Calculated properties

* 3C-SiC (F-43m) with Ga on 6.25% of the C sites (3.0×10²¹ cm⁻³), periodic array of neutral dopants, at the undoped r2SCAN lattice, no spin-orbit coupling: TASK on r²SCAN geometries (remark: not checked against measurements; its carriers are neither clearly free nor bound; the valence band edge is ill-defined) calculated mean energy of the second-lowest minority-spin impurity band in the gap (above the valence band edge) 1.12 eV, calculated bottom of the second-lowest minority-spin impurity band in the gap (above the valence band edge) 0.70 eV, calculated top of the second-lowest minority-spin impurity band in the gap (above the valence band edge) 1.51 eV, filling of the second-lowest minority-spin impurity band in the gap 73 %, share on Ga of the second-lowest minority-spin impurity band in the gap 31 %, projected weight on the gallium dopant's neighbours of the second-lowest minority-spin impurity band in the band gap 24 %
* 4H-SiC (P63mc) with Al on 2.08% of the C sites (1.0×10²¹ cm⁻³), periodic array of neutral dopants, site beside 4 Si (hexagonal), at the undoped r2SCAN lattice, site symmetry 3m, no spin-orbit coupling: DFT-r2SCAN (remark: not checked against measurements; another form is close in energy, and other methods may prefer it; the valence band edge is ill-defined) calculated mean energy of the second-lowest minority-spin impurity band in the gap (above the valence band edge) 1.25 eV, calculated bottom of the second-lowest minority-spin impurity band in the gap (above the valence band edge) 1.16 eV, calculated top of the second-lowest minority-spin impurity band in the gap (above the valence band edge) 1.33 eV, filling of the second-lowest minority-spin impurity band in the gap 50 %, share on Al of the second-lowest minority-spin impurity band in the gap 20 %, projected weight on the aluminum dopant's neighbours of the second-lowest minority-spin impurity band in the band gap 31 %
* Si-doped GaN (P63mc, 2.78% of N sites substituted, 1.2×10²¹ cm⁻³), neutral dopants on a regular lattice, r2SCAN cell of the dopant-free crystal, SOC off: DFT-r2SCAN (remark: not checked against measurements; the valence band edge is ill-defined) calculated mean energy of the second-lowest minority-spin impurity band in the gap (above the valence band edge) 1.22 eV, calculated bottom of the second-lowest minority-spin impurity band in the gap (above the valence band edge) 1.10 eV, calculated top of the second-lowest minority-spin impurity band in the gap (above the valence band edge) 1.41 eV, filling of the second-lowest minority-spin impurity band in the gap 12 %, share on Si of the second-lowest minority-spin impurity band in the gap 22 %, projected weight on the silicon dopant's neighbours of the second-lowest minority-spin impurity band in the band gap 28 %
* 3C-SiC:In (F-43m, 1.56% of C sites, [In] = 7.6×10²⁰ cm⁻³), neutral dopants on a regular lattice, r2SCAN cell of the dopant-free crystal, SOC off: LAK on r²SCAN geometries (remark: not checked against measurements) calculated mean energy of the second-lowest minority-spin impurity band in the gap (above the valence band edge) 1.90 eV, calculated bottom of the second-lowest minority-spin impurity band in the gap (above the valence band edge) 1.76 eV, calculated top of the second-lowest minority-spin impurity band in the gap (above the valence band edge) 2.07 eV, filling of the second-lowest minority-spin impurity band in the gap 52 %, share on In of the second-lowest minority-spin impurity band in the gap 31 %, projected weight on the indium dopant's neighbours of the second-lowest minority-spin impurity band in the band gap 26 %
* F-43m 3C-SiC with In impurities filling 3.7% of the C sites (N_In = 1.8×10²¹ cm⁻³), neutral dopants on a regular lattice, r2SCAN cell of the dopant-free crystal, SOC off: DFT-r2SCAN (remark: not checked against measurements) calculated mean energy of the second-lowest minority-spin impurity band in the gap (above the valence band edge) 1.92 eV, calculated bottom of the second-lowest minority-spin impurity band in the gap (above the valence band edge) 1.62 eV, calculated top of the second-lowest minority-spin impurity band in the gap (above the valence band edge) 2.35 eV, filling of the second-lowest minority-spin impurity band in the gap 80 %, share on In of the second-lowest minority-spin impurity band in the gap 30 %, projected weight on the indium dopant's neighbours of the second-lowest minority-spin impurity band in the band gap 25 %
* F-43m 3C-SiC with Al impurities filling 3.12% of the C sites (N_Al = 1.5×10²¹ cm⁻³), neutral dopants on a regular lattice, r2SCAN cell of the dopant-free crystal, SOC off: LAK on r²SCAN geometries (remark: not checked against measurements; the valence band edge is ill-defined) calculated mean energy of the second-lowest minority-spin impurity band in the gap (above the valence band edge) 1.39 eV, calculated bottom of the second-lowest minority-spin impurity band in the gap (above the valence band edge) 1.29 eV, calculated top of the second-lowest minority-spin impurity band in the gap (above the valence band edge) 1.56 eV, filling of the second-lowest minority-spin impurity band in the gap 52 %, share on Al of the second-lowest minority-spin impurity band in the gap 20 %, projected weight on the aluminum dopant's neighbours of the second-lowest minority-spin impurity band in the band gap 31 %
* 4H polytype of SiC (P6₃mc) with gallium substituted for 2.08% of its carbon atoms (1.0×10²¹ dopants per cm³), ordered neutral h-site dopants, 4 Si neighbors, undoped-host lattice (r2SCAN), site sym. 3m, w/o SOC: HSE06 on r²SCAN geometries (remark: not checked against measurements; another form is close in energy, and other methods may prefer it; the valence band edge is ill-defined) calculated mean energy of the second-lowest minority-spin impurity band in the gap (above the valence band edge) 1.36 eV, calculated bottom of the second-lowest minority-spin impurity band in the gap (above the valence band edge) 1.28 eV, calculated top of the second-lowest minority-spin impurity band in the gap (above the valence band edge) 1.45 eV, filling of the second-lowest minority-spin impurity band in the gap 50 %, share on Ga of the second-lowest minority-spin impurity band in the gap 31 %, projected weight on the gallium dopant's neighbours of the second-lowest minority-spin impurity band in the band gap 26 %
* F-43m 3C-SiC with Al impurities filling 3.7% of the C sites (N_Al = 1.8×10²¹ cm⁻³), neutral dopants on a regular lattice, r2SCAN cell of the dopant-free crystal, SOC off: LAK on r²SCAN geometries (remark: not checked against measurements; the valence band edge is ill-defined) calculated mean energy of the second-lowest minority-spin impurity band in the gap (above the valence band edge) 1.62 eV, calculated bottom of the second-lowest minority-spin impurity band in the gap (above the valence band edge) 1.31 eV, calculated top of the second-lowest minority-spin impurity band in the gap (above the valence band edge) 1.94 eV, filling of the second-lowest minority-spin impurity band in the gap 53 %, share on Al of the second-lowest minority-spin impurity band in the gap 21 %, projected weight on the aluminum dopant's neighbours of the second-lowest minority-spin impurity band in the band gap 31 %
* 4H polytype of SiC (P6₃mc) with indium substituted for 2.08% of its carbon atoms (1.0×10²¹ dopants per cm³), ordered neutral h-site dopants, 4 Si neighbors, undoped-host lattice (r2SCAN), site sym. 3m, w/o SOC: TASK on r²SCAN geometries (remark: not checked against measurements; another form is close in energy, and other methods may prefer it) calculated mean energy of the second-lowest minority-spin impurity band in the gap (above the valence band edge) 1.88 eV, calculated bottom of the second-lowest minority-spin impurity band in the gap (above the valence band edge) 1.77 eV, calculated top of the second-lowest minority-spin impurity band in the gap (above the valence band edge) 1.96 eV, filling of the second-lowest minority-spin impurity band in the gap 50 %, share on In of the second-lowest minority-spin impurity band in the gap 32 %, projected weight on the indium dopant's neighbours of the second-lowest minority-spin impurity band in the band gap 25 %